Within PET-OMat-S (machine-learned potential), an isolated sheet of YLuCl6 is found to have a frequency of the lowest Γ-point optical mode (negative values denote imaginary frequencies) of 56.87 cm^-1.